Calculations on ZnCrF<sub>5</sub> in C2/c, monoclinic with r²SCAN+U yield a conduction-band effective mass of 1.90 m₀. Calculations on Fr<sub>2</sub>Pb<sub>2</sub>O<sub>3</sub> in I2<sub>1</sub>3, cubic with r²SCAN+rVV10 yield a conduction-band effective mass of 0.63 m₀. With r²SCAN+rVV10, we obtain for LiCl·2H<sub>2</sub>O in P2<sub>1</sub>/c, monoclinic a conduction-band effective mass of 0.51 m₀. With r²SCAN+rVV10, we obtain for PbIn<sub>2</sub>I<sub>8</sub> in C2/m, monoclinic a conduction-band effective mass of 0.54 m₀. With r2SCAN, we obtain for HgAl<sub>4</sub>O<sub>7</sub> in C2/c, monoclinic a conduction-band effective mass of 0.50 m₀. Calculations on Rb2CrSnF6 in C2/m with r²SCAN+U yield a conduction-band effective mass of 3.20 m₀. Calculations on CsBiSe<sub>2</sub> in R-3m, rhombohedral with r²SCAN+rVV10 yield a conduction-band effective mass of 0.22 m₀. With r²SCAN+rVV10, we obtain for Tl<sub>3</sub>La<sub>2</sub>PuTe<sub>6</sub> in C2/m, monoclinic a conduction-band effective mass of 41.00 m₀. With r2SCAN, we obtain for SrReO<sub>4</sub>F in C2/m, monoclinic a conduction-band effective mass of 2.90 m₀. Calculations on CsBiHgBr<sub>6</sub> in P312, trigonal with r²SCAN+rVV10 yield a conduction-band effective mass of 1.00 m₀. With r2SCAN, we obtain for Gd<sub>2</sub>InSbO<sub>7</sub> in Imma, orthorhombic a conduction-band effective mass of 0.39 m₀. Calculations on Ca<sub>5</sub>AlTi<sub>3</sub>NbSi<sub>5</sub>O<sub>25</sub> in P-1, triclinic with r2SCAN yield a conduction-band effective mass of 2.30 m₀. With r2SCAN, we obtain for Ag<sub>2</sub>GaAlO<sub>4</sub> in P-3m1, trigonal a conduction-band effective mass of 0.43 m₀. With r2SCAN, we obtain for Sr2Ag2F7 in C2/m a conduction-band effective mass of 49.00 m₀. Calculations on Li<sub>2</sub>TlIO<sub>6</sub> in R3, rhombohedral with r2SCAN yield a conduction-band effective mass of 0.47 m₀. Calculations on Ca3Zr2SnN6 in C2/m with r2SCAN yield a conduction-band effective mass of 0.46 m₀.